DFT-HSE06 run on bixbyite In2O3 (Ia-3), Ga on In's site next to Mo on In's site, charge +2, spin 1/2, on the In site with 6 O at a mean 2.19 Å and the In site with 6 O at a mean 2.19 Å, about C1 symmetry, nucleus: Mo with 6 O at 1.82 to 2.21 Å, part of the defect and with the most spin (remark: transition-metal guests' couplings missed their lab check; the orbital term is left out, and may be large) finished: ⁹⁵Mo Fermi-contact hyperfine constant = 94.8 MHz, molybdenum-95 axial hyperfine coupling b (A∥ = a + 2b) = 35.1 MHz
DFT-HSE06 run on 4H-SiC (P63mc, #186), Mo_Si, 4H polytype, charge +1, spin 1/2, on the quasi-cubic site of Si, about Cs symmetry, nucleus: Mo with 4 C at 1.97 to 2.01 Å, part of the defect and with the most spin (remark: transition-metal guests' couplings missed their lab check; the orbital term is left out, and may be large) finished: ⁹⁵Mo Fermi-contact hyperfine constant = 57.0 MHz, molybdenum-95 axial hyperfine coupling b (A∥ = a + 2b) = 26.7 MHz